First-principles data

According to ωB97X-D3(BJ), gaseous SnMe3(CF3)⁺ (doublet, cation of: trimethyl(trifluoromethyl)tin) has a zero point energy (ZPE) of 3.328 eV. At the ωB97X-D3(BJ) level, gaseous MoClBr (name: bromochloromolybdenum) shows a zero point energy (ZPE) of 0.047 eV. According to ωB97X-D3(BJ), gaseous TaCl3Br2 (name: dibromotrichlorotantalum) has a zero point energy (ZPE) of 0.158 eV, a lowest harmonic frequency of 46 cm^-1 and a max. harmonic vib. freq. of 420 cm^-1. According to ωB97X-D3(BJ), gaseous Co(C2H4)2⁺ (triplet, cation of: bis(ethylene)cobalt) has a zero point energy (ZPE) of 2.915 eV. At the ωB97X-D3(BJ) level, gaseous Sn(OMe)3⁻ (singlet, anion of: trimethoxotin) shows a zero point energy (ZPE) of 3.349 eV. According to ωB97X-D3(BJ), gaseous Mo(C4H6)(CO)3⁺ (doublet, cation of: (butadiene)tricarbonylmolybdenum) has a zero point energy (ZPE) of 3.068 eV. According to ωB97X-D3(BJ), gaseous WF5(NEtMe) (name: (ethylmethylamido)pentafluorotungsten) has a zero point energy (ZPE) of 3.370 eV. At the ωB97X-D3(BJ) level, gaseous SiH2(tBu)⁺ (singlet, cation of: (tert-butyl)dihydridosilicon) shows a zero point energy (ZPE) of 3.763 eV. According to ωB97X-D3(BJ), gaseous SbO⁺ (singlet, cation of: antimony monoxide) has a zero point energy (ZPE) of 0.064 eV and a harmonic wavenumber (ωe) of 1035 cm^-1. At the ωB97X-D3(BJ) level, gaseous AlCl(SMe)⁻ (singlet, anion of: chloro(methanethiolato)aluminium) shows a zero point energy (ZPE) of 1.090 eV, a lowest harmonic frequency of 83 cm^-1 and a max. harmonic vib. freq. of 3119 cm^-1. At the ωB97X-D3(BJ) level, gaseous IrOBr4 (name: tetrabromooxoiridium) shows a zero point energy (ZPE) of 0.188 eV, a lowest harmonic frequency of 52 cm^-1 and a max. harmonic vib. freq. of 1024 cm^-1. According to ωB97X-D3(BJ), gaseous GaH2Br⁻ (doublet, anion of: bromodihydridogallium) has a zero point energy (ZPE) of 0.341 eV. At the ωB97X-D3(BJ) level, gaseous InH(OEt)⁻ (singlet, anion of: ethoxohydridoindium) shows a zero point energy (ZPE) of 1.987 eV. According to ωB97X-D3(BJ), gaseous WCl2Br (name: bromodichlorotungsten) has a zero point energy (ZPE) of 0.085 eV. According to ωB97X-D3(BJ), gaseous RuF3 (name: ruthenium trifluoride) has a zero point energy (ZPE) of 0.156 eV. According to ωB97X-D3(BJ), gaseous FeCpH(CO)⁺ (quartet, rearranged, cation of: carbonyl(cyclopentadienyl)hydridoiron) has a zero point energy (ZPE) of 2.792 eV.